First-principles data

| formula | space group | functional | CIELAB lightness L* | colour parameter a* | b* (CIELAB color) | chroma (C*ab) |
|---|---|---|---|---|---|---|
| tetragonal BaPt₄Ga₄ | #137 | r²SCAN | 83 | -2 | 9 | 9 |
| monoclinic Ni₃PtSi₄ | #6 | r²SCAN | 75 | -2 | 1 | 3 |
| tetragonal LaSc₂Co | #123 | r²SCAN | 80 | -1 | 0.00 | 2 |
| monoclinic Y₄Ni₃C₅ | #12 | r²SCAN | 71 | 2 | 4 | 5 |
| orthorhombic Mg₁₄HfAl | #38 | r²SCAN | 91 | 1 | 0.00 | 1 |
| orthorhombic PtAuSn₂ | #59 | r²SCAN | 82 | 1 | 4 | 4 |
| rhombohedral Mg₂Co₃Sn | #166 | r²SCAN | 79 | 1 | 3 | 3 |
| L12 Fe₃Ga | - | r²SCAN | 85 | 2 | 8 | 8 |
| orthorhombic Ti₆CuC₄ | #63 | r²SCAN | 72 | 1 | -3 | 3 |
| LaRhN3 | Cmmm | r²SCAN | 71 | -3 | -2 | 4 |
| tetragonal BaLa₂Ta₂N₆ | #139 | r²SCAN | 60 | -3 | -1 | 3 |
| cubic Zr₆AgAu | #200 | r²SCAN | 86 | 0.00 | 6 | 6 |
| cubic TaNi₃Se₄ | #215 | r²SCAN | 56 | -5 | -13 | 14 |
| tetragonal PtIn₅ | #140 | r²SCAN | 89 | 0.00 | 2 | 2 |
| tetragonal SrScRh₂ | #123 | r²SCAN | 74 | 2 | 7 | 7 |
| orthorhombic CsPdH₂ | #63 | r²SCAN | 45 | -1 | -1 | 1 |